compound & space group & system & functional & remark & E_vac − E_F [eV] \\
\hline
(100) In3Pt2Y2 surface & C2/m, no. 12 & t_film = 9.5 Å & r2SCAN+SOC & - & 3.76 \\
(110) Al3Cu2Sr4 surface & C2/m, no. 12 & t_film = 11.7 Å & BEEF-vdW & - & 2.71 \\
(100) IrCaB surface & C2/m, no. 12 & t_film = 10.5 Å & r2SCAN+SOC & - & 4.13 \\
SrCuCo2F8 & Cmmm & (010) surface, 7.2 Å film & DFT-PBEsol & - & 5.63 \\
(10-10) HgPdLa surface & P-62m, no. 189 & t_film = 20.0 Å & SCAN+rVV10 & - & 3.23 \\
ScCoFeGe2 & I-4m2 & (100) surface, 5.8 Å film & DFT (r2SCAN) & doubtful: the cell isn't fully relaxed & 4.18 \\
(001) NbTiSc2Ge2 surface & P-4m2, no. 115 & t_film = 7.3 Å & TASK & - & 1.94 \\
AlGaZn2Zr2 & - & (11-20) thin film, approx. thickness 8 Å, Sn instead of the outermost Al & AM05 & - & 4.10 \\
Sc2YSb3 & - & (100) thin film, film thickness ~8 Å, {110}-oriented with respect to the parent cubic axes & hybrid DFT (HSE06) & - & 4.08 \\
(101) RhIrTi4 surface & P4/mmm, no. 123 & t_film = 8.7 Å & DFT (r2SCAN) & - & 3.27 \\
AuPtCa4 & - & (101) thin film, film thickness ~12 Å, {111}-oriented with respect to the parent cubic axes & hybrid DFT (HSE06) & - & 2.79 \\
(11-20) AgPtRu2 surface & R3m, no. 160 & t_film = 8.1 Å & DFT (r2SCAN) & - & 4.57 \\